Computed values

Crystal & System & Theory & Remark & Result \\
\hline
GaN covered by a-Sc$_{0.8}$Al$_{0.2}$O$_{1.29}$N$_{0.14}$ & - & r2SCAN with hybrid band edges & a learned potential made the glass & valence band offset (VBO, barrier for holes) 0.355 eV \\
BeTe(001) contacted by NbB$_2$ & - & r2SCAN & - & interfacial energy γ 1.39 J/m² \\
Ga$_2$AsP(001) contacted by LaPt$_2$ & - & r2SCAN with HSE06 band edges & this method failed its lab check & Schottky barrier Φ$_n$ 0.71 eV; Schottky barrier Φ$_p$ 1.10 eV \\
ZnO(10$\bar{1}$0) contacted by RuGa & - & r2SCAN & - & interfacial energy γ 1.01 J/m² \\
AlGaAs$_2$(001) contacted by RhSi & - & r2SCAN with HSE06 band edges & this method failed a lab check: a barrier's change between two contacts on one III–V crystal; this method failed a lab check: a barrier's change between two nitrides or other such compounds on Si or Ge & Schottky barrier Φ$_n$ 0.88 eV; Schottky barrier Φ$_p$ 0.86 eV \\
I4/mmm Th2N2Te(103) on P-4m2 CdZnTe2(112) [zincblende (110)] & - & r2SCAN+rVV10 with HSE06 band edges & - & valence band offset ΔE$_v$ (positive if lower in the substrate) -0.18 eV; conduction band offset ΔE$_c$ (positive if lower in the substrate) 0.34 eV \\
P21 HfZrO4(001) [ferroelectric hafnia (100)] on R-3m CdCN2(01-12) & - & r2SCAN+rVV10 with HSE06 band edges & - & valence band offset ΔE$_v$ (positive if lower in the substrate) -1.51 eV; conduction band offset ΔE$_c$ (positive if lower in the substrate) 0.61 eV \\
BeSiN$_2$(010)/Na$_2$Te(110) & - & r2SCAN+rVV10 & - & work of interfacial separation 0.59 J/m²; smallest cross-interface atomic separation 2.39 Å; interface dipole (ID) 1.22 eV \\
amorphous Ga0.8Si0.2O1.37N0.15 on GaN & - & r2SCAN with hybrid band edges & a learned potential made the glass; this method failed a lab check: barrier for electrons & conduction band offset (CBO, the insulator relative to the semiconductor) 1.248 eV \\
TaS2 on 6H-SiC(0001) & - & r2SCAN & - & interfacial energy γ 1.47 J/m² \\
Pb$_2$ZrTiO$_6$(110) [perovskite (100)]/Sb$_2$Se$_3$(100) & - & r2SCAN+rVV10 & - & work of interfacial separation 0.39 J/m²; smallest cross-interface atomic separation 2.80 Å; interface dipole (ID) 0.30 eV \\
Cr3Ga on Ge(111) & - & r2SCAN with HSE06 band edges & this method failed its lab check & Schottky barrier Φ$_n$ 0.63 eV; Schottky barrier Φ$_p$ 0.02 eV \\
SiO$_2$(001) [I$\bar{4}$2d]/Nb(100) & - & r2SCAN+rVV10 & this method missed its lab check & film-normal component of the film material's bulk static dielectric tensor 4.02; electronic contribution to the film material's bulk dielectric constant along the normal 2.21 \\
GaN covered by a-ErScO$_3$ & - & r2SCAN with hybrid band edges & a learned potential made the glass; this method failed a lab check: barrier for electrons; 4f levels left out & conduction band offset (CBO, the insulator relative to the semiconductor) 1.362 eV \\
substitutional Ge on the Si site at the Ti$_5$Si$_3$(0001)/Si(111) interface & 1.95×10¹⁴ per cm² & r2SCAN & another sort of site lies lower; the contact is strongly strained; an idealized interface; this method failed its lab check & segregation energy relative to bulk silicon -0.10 eV; E$_{seg}$ (relative to bulk Ti$_5$Si$_3$) -0.13 eV; dopant energy difference (Ti$_5$Si$_3$ interior minus Si interior) 0.03 eV \\
CoSi(100)/PdGa(100) & - & r2SCAN+rVV10 & - & work of interfacial separation 2.48 J/m²; smallest cross-interface atomic separation 2.28 Å; contact potential difference V$_{CPD}$ 0.05 eV \\
I4/m Zr5Te4(100) on Ia-3 Gd2O3(110) & - & r2SCAN+rVV10 & this method failed a lab check: work of separation & work of interfacial separation 0.83 J/m² \\
SrTiO$_3$(110) (distorted by relaxation)/monolayer WS$_2$ & - & r2SCAN+rVV10 & an idealized interface; this method failed its lab check & inverse interfacial capacitance density in the optical limit 9.7 m²/F; frozen-ion interfacial contribution to the equivalent oxide thickness 3.3 Å \\
Mo$_3$Si(110)/AlAs(110) & - & r2SCAN+rVV10 & - & smallest cross-interface atomic separation 2.54 Å; interface dipole (ID) -0.70 eV \\
Hg$_{0.5}$Cd$_{0.5}$S/Zn$_{0.4375}$Cd$_{0.5625}$Se$_{0.8125}$Te$_{0.1875}$ heterostructure, coherently strained to (001)-oriented InP & - & HSE06 + spin-orbit coupling & - & conduction band offset ΔE$_c$ (positive if lower in the first layer) 0.780 eV; valence band offset ΔE$_v$ (positive if lower in the second layer) -0.485 eV; computed E$_g$(first layer) 1.161 eV; computed E$_g$(second layer) 1.455 eV \\
substitutional Ge on the Si site at the WSi$_2$(110)/Si(111) interface & 1.95×10¹⁴ per cm² & HSE06 & the contact is strongly strained; an idealized interface; the same calculation in r2SCAN failed its lab check & segregation energy relative to bulk silicon -0.04 eV; E$_{seg}$ (relative to bulk WSi$_2$) -0.87 eV; dopant energy difference (WSi$_2$ interior minus Si interior) 0.83 eV \\
Ge(111) contacted by HfRu & - & r2SCAN with HSE06 band edges & this method failed its lab check & Schottky barrier Φ$_n$ 0.51 eV; Schottky barrier Φ$_p$ 0.14 eV \\
TmNiSb(110) with a HfPdSn(110) overlayer & - & r2SCAN+rVV10 with HSE06 band edges & 4f levels left out & valence band offset ΔE$_v$ (positive if lower in the substrate) 0.03 eV; conduction band offset ΔE$_c$ (positive if lower in the substrate) 0.23 eV \\
amorphous SiO2/largely crystalline HfO2 with an oxide layer of 50% Al and 50% Ta, at 10.9×10¹⁴ cations/cm² & - & r2SCAN with HSE06's opening & a learned potential made the glass; this method failed its lab check & computed slab band gap 4.737 eV \\